DFT results

At the rev-vdW-DF2//r2SCAN+rVV10 level, the reaction AlI2* + F* + SiI4(g) → AlI3* + SiFI3(g) at a top Al atom (originally bonded to 2 O and 2 F) on amorphous Al2O3 with 7.2 F per nm² (1.11 nm² cell) (remark: not checked against measurements; a state may be metastable; one patch of a glass that a learned potential made; the surface is metastable, as it has a lower form) shows an energy change on ligand uptake of 0.78 eV.

At the HSE06-D3(BJ)//r2SCAN+rVV10 level, the reaction Al(C2H5)2* + F* + Zn(C2H5)2(g) → Al(C2H5)3* + ZnF(C2H5)(g) at a top Al atom (originally bonded to 5 F) on amorphous-phase AlF3 (1.39 nm² slab cell) (remark: not checked against measurements; a state may be metastable; one site of one small amorphous model) shows an energy change on ligand uptake of 1.78 eV.

At the r2SCAN+rVV10 level, the reaction ZrBr3* + F* + SiBr4(g) → ZrBr4* + SiFBr3(g) at a top Zr atom (originally bonded to 6 F) on β-ZrF4(100) (1.54 nm² cell) (remark: not checked against measurements; a state may be metastable) shows an energy change on ligand uptake of 0.41 eV.

At the r2SCAN+rVV10 level, the reaction Hf* + F* + Al(CH3)3(g) → Hf(CH3)* + AlF(CH3)2(g) at a top Hf atom (originally bonded to 5 F and 1 O) on amorphous HfO2 with 6.7 F per nm² (1.19 nm² cell) (remark: not checked against measurements; one patch of a glass that a learned potential made; the surface is metastable, as it has a lower form) shows an energy change on ligand uptake of 0.18 eV.

At the rev-vdW-DF2//r2SCAN+rVV10 level, the reaction Zr(OCH3)3* + F* + Si(CH3)3(OCH3)(g) → Zr(OCH3)4* + SiF(CH3)3(g) at a top Zr atom (originally bonded to already come out onto the surface, 6.4 Å from its site, and has 6 F) on F-terminated m-ZrO2(-111) (18.0 F nm⁻²) (for a reconstructed variant of the surface, lateral cell area 1.33 nm²) (remark: not checked against measurements; includes a rearrangement of the surface; the surface has many rebuilt forms, and lower ones may exist; the surface is metastable, as it has a lower form) shows an energy change on ligand uptake of -0.50 eV.

According to RPBE//r2SCAN+rVV10, the reaction Hf* + F* + C2H6(g) → Hf(C2H5)* + HF(g) at a top Hf atom (originally bonded to 6 F) on amorphous-phase HfF4 (1.39 nm² slab cell) (remark: not checked against measurements; one site of one small amorphous model) has an energy change on ligand uptake of 2.36 eV.